Within PBEsol, Ru (space group Fm-3m) (in tension along [100], other stresses relaxed) (remark: not checked against measurements; in r2SCAN an instability sets in before the peak) is found to have an engineering tensile strain at the peak stress of 22.5 %.

Within RPBE, NiSi (space group Pnma, orthorhombic) (MnP-type structure, axes b < a < c, in tension along [011], other stresses relaxed) (remark: not checked against measurements; the functionals may not fail in the same way; not well converged with the k-mesh, so an early peak may not be real) is found to have an engineering tensile strain at the peak stress of 7.5 %.

Within PBEsol, La2O3 (space group P-3m1, trigonal) (A-type structure, in tension along [0001], other stresses relaxed) (remark: not checked against measurements) is found to have an engineering tensile strain at the peak stress of 15 %.

SiC (space group P6_3mc, hexagonal) (4H polytype, in tension along [0001], other stresses relaxed) was studied in r²SCAN (remark: not checked against measurements), where its engineering tensile strain at the peak stress equals 15 %.

Al3Sc (space group Pm-3m, cubic) (L12 structure, in tension along [110], other stresses relaxed) was studied in RPBE (remark: not checked against measurements), where its engineering tensile strain at the peak stress equals 17.5 %.

WC (space group P-6m2) (WC-type structure, in tension along [2-1-10], other stresses relaxed) was studied in r²SCAN (remark: not checked against measurements), where its engineering tensile strain at the peak stress equals 25 %.

Within PBEsol, GaAs (space group F-43m, cubic) (in tension along [100], other stresses relaxed) (remark: not checked against measurements) is found to have an engineering tensile strain at the peak stress of 28.8 %.